Simulation summary

Ba3MgN (Pm-3m) by HSE06 hybrid DFT => softest optical mode frequency at q = 0 (negative if unstable) -183.9 cm⁻¹
Sr2SiO4 (Fddd, #70) by PBE0+SOC => softest optical mode frequency at q = 0 (negative if unstable) 70.55 cm⁻¹
FrCs3Br4 (Cmmm, #65), -2.25% (010) biaxial strain, out-of-plane dimension fixed by r2SCAN meta-GGA => softest optical mode frequency at q = 0 (negative if unstable) 20.41 cm⁻¹, average high-frequency dielectric constant 2.530, zero-frequency electronic refractive index (directional average) 1.591
ZrNb2Si2C5 (R3m, #160) by PET-OMat-S (machine-learned potential) => softest optical mode frequency at q = 0 (negative if unstable) 44.59 cm⁻¹
ZrIr2Pd (P4/mmm) by PET-OMat-S (machine-learned potential) => softest optical mode frequency at q = 0 (negative if unstable) 115.9 cm⁻¹
La2WN4 (Fddd) by r2SCAN meta-GGA => softest optical mode frequency at q = 0 (negative if unstable) 62.02 cm⁻¹, average high-frequency dielectric constant 6.476, zero-frequency electronic refractive index (directional average) 2.545
AlB2-type YSi2 by rev-vdW-DF2 => softest optical mode frequency at q = 0 (negative if unstable) 124.9 cm⁻¹
Zn2C (P63/mmc), on the lattice of Al2C by HISS => softest optical mode frequency at q = 0 (negative if unstable) -31.12 cm⁻¹